| compound | system | method | remark | result |
|---|---|---|---|---|
| H3O⁺-mediated Ge–O bond hydrolysis in Ge(OGeH3)(OH)2–OGeH3 (GeO2 cluster model) in aqueous solution | 3 further explicit waters, etchant at 1 mol/L, associative path | ωB97M-V/C-PCM//B3LYP-D4 | this method missed its lab check; in ωB97M-V/SMD it lies below a neighboring minimum, so is no barrier from that side; probably too high, as the hydronium must stay beside the bond | TS2 free energy referenced to the free reactants (H-transfer step, T = 25 °C) 44.2 kJ mol⁻¹ |
| titanium–oxygen bond rupture by the combined action of HF and H3O⁺ in water for the Ti(OSiH3)2(OH)–OSiH3 cluster representing titanium silicate | 3 further explicit waters, etchant at 1 mol/L, its parts already together, a path on which the metal first binds the new group | LC-ωPBE-D3(BJ)/SMD//B3LYP-D4 | this method missed its lab check; in ωB97M-V/SMD it lies below a neighboring minimum, so is no barrier from that side; includes the metal's uptake of water; the metal may hold too few waters; forms with a further bridge, which can be much lower, were left out | TS2 free energy referenced to the free reactants (H-transfer step, T = 25 °C) -26.7 kJ mol⁻¹ |
| Si–H bond-breaking reaction of SiH(GeH3)F–H, a cluster model for SiGe, with OH⁻(aq) | 3 further explicit waters, etchant at 1 mol/L, associative path | LC-ωPBE-D3(BJ)/SMD//B3LYP-D4 | this method missed its lab check; no saddle was found, so a constrained structure stands in for it | ΔG‡(TS2) with respect to the separated reactants for Si–H bond scission at 25 °C 25.5 kJ mol⁻¹ |
| aqueous-phase oxidation of Si(OH)2F-CH2SiH3 at its Si-C bond by ethaneperoxoic acid (cluster model of either SiC or SiCO) | 3 further explicit waters, etchant at 1 mol/L, multistep oxidation | ωB97M-V/SMD//B3LYP-D4 | this method missed its lab check; probably too high, as this functional overestimates saddles with a long O-O bond | free energy of the second transition state with respect to the isolated reactants, C–O bond making, Si–C bond breaking, O–O bond breaking and H transfer, 25 °C 151.2 kJ mol⁻¹ |
| Zr–N bond breaking by HF2⁻(aq) in the ZrF3-NHZr(OH)3 cluster model of an oxidized Zr nitride surface | 3 further explicit waters, etchant at 1 mol/L, a path on which the metal first binds the new group | ωB97M-V/SMD//B3LYP-D4 | this method missed its lab check; includes the metal's uptake of water; the metal may hold too few waters; forms with a further bridge, which can be much lower, were left out | G_rel(TS2) at 25 °C (Zr–F bond making, isolated reactants = 0) -186.5 kJ mol⁻¹; free energy at 25 °C of the third activated complex (cleavage of the Zr-N bond) with the separated reactants taken as zero -186.2 kJ mol⁻¹ |
| the aqueous cleavage of the Si-O bond of Si(OH)3-OSi(CH3)3 (a cluster model of a silylated oxide or low-k film) by HF | 3 further explicit waters, etchant at 1 mol/L, associative path | ωB97M-V/C-PCM//B3LYP-D4 | this method missed its lab check; in ωB97M-V/SMD it lies below a neighboring minimum, so is no barrier from that side | TS2 free energy referenced to the free reactants (H-transfer step, T = 25 °C) 47.0 kJ mol⁻¹ |
| aqueous cleavage of the Si-P bond of SiH2(OH)-PH2 (a cluster model of phosphorus-doped silicon) by acid hydrolysis with H3O⁺ | 3 further explicit waters, etchant at 1 mol/L, direct path with no adduct | LC-ωPBE-D3(BJ)/SMD//B3LYP-D4 | this method missed its lab check; no saddle was found, so a constrained structure stands in for it; probably too high, as the hydronium must stay beside the bond | Gibbs energy of the second transition state relative to the separated reactants (Si-O forms, Si-P breaks and H transfer, 25 °C) 56.3 kJ/mol |
| Si-N bond-breaking reaction in wet etching of silicon nitride (modeled as a Si(NH2)3-N(SiH3)2 cluster) by aqueous OH⁻ with N(CH3)4⁺ | 3 further explicit waters, etchant at 1 mol/L, its parts already together, associative path | LC-ωPBE-D3(BJ)/SMD//B3LYP-D4 | this method missed its lab check; no saddle was found, so a constrained structure stands in for it | ΔG‡(TS2) with respect to the separated reactants for Si–N bond scission at 25 °C 57.0 kJ mol⁻¹ |
| HF2⁻ attack, with NH4⁺, on the Si-Si bond of SiHF-Si in water, at an edge site of a ten-atom Si cluster capped with H that models a Si(100) surface | 3 further explicit waters, etchant at 1 mol/L, its parts already together, associative path | PBE0-D3(BJ)/SMD//B3LYP-D4 | this method missed its lab check; no saddle was found, so a constrained structure stands in for it | free energy of the second transition state (Si–Si bond breaking) with respect to the isolated reactants at 25 °C 65.0 kJ mol⁻¹ |
| cleavage of the Si–N bond of the silicon nitride cluster model SiF3-NHSiH3 by HF in aqueous solution | no further explicit waters, etchant at 1 mol/L, associative path | PBE0-D3(BJ)/SMD//B3LYP-D4 | this method missed its lab check; no saddle was found, so a constrained structure stands in for it | ΔG‡(TS2) with respect to the separated reactants for Si–N bond scission at 25 °C -11.3 kJ mol⁻¹ |